Task: estimate the ωB97X-D3(BJ) result for the gas-phase abstraction Ru(cod)(CO)3 + O → Ru(cyclo[CH2CH2CHCHCH2CHCHCH])(CO)3 + OH (cod: 1,5-cyclooctadiene).
Answer: Hirshfeld charge on the Ru in the first product 0.29 e, O-H distance (new bond in the second product) 0.98 Å, O-H Mayer bond order (new bond in the second product) 0.99 and Hirshfeld charge on the O in the second product -0.17 e